ruthenium (0001) bearing a complete H adlayer in the fcc positions, surface Ru atom (bonded to 3 H and 9 Ru, and to I of the adsorbate; 0.1 Å above the adsorbate-free surface's top heavy atom; one of 3 alike) beside reacted SiI4 (split into I3Si (on Ru) and I (on Ru)), surface concentration Γ = 0.99 nm⁻² by r2SCAN ΔSCF on r2SCAN+rVV10 geometries (remark: its lab check passed, but had no case like this; other products may be lower) -> Ru 3d5/2 BE (vs. E_F, one-point calibration to experiment) 279.79 eV, Ru 3d5/2 CLS relative to the substrate component -0.21 eV, Ru 3d5/2 initial-state shift vs. the substrate line -0.15 eV, final-state component of the Ru 3d5/2 CLS (referenced to the substrate line) -0.06 eV
gas-phase ion-pair formation e⁻ + SnCl2(thf) → SnCl2⁻ + THF⁺ + e⁻, thf: tetrahydrofuran by B2GP-PLYP-D3(BJ)//ωB97X-D3(BJ) (remark: not checked against measurements) -> minimum energy thermochemically required for the reaction at 0 K 8.69 eV